{"formula": "Mg₂PbGeP₄", "sg": "I4̄, No. 82", "xc": "AMSET without the carriers' screening of phonons (r2SCAN's bands fitted to HSE06's, with spin-orbit coupling)", "share of polar phonons in the pure crystal's scattering of electrons at 900 K [%]": 93, "ratio of the best axis's peak power factor with electrons at 900 K by AMSET to the worst axis's at that doping": 1.7, "peak power factor with electrons at 900 K by AMSET along the best axis [μW/(cm K²)]": 18.0, "conductivity with 10¹⁹ electrons per cm³ at 900 K by AMSET [S/cm]": 42, "mobility with 10¹⁹ electrons per cm³ at 900 K by AMSET [cm²/(V s)]": 26}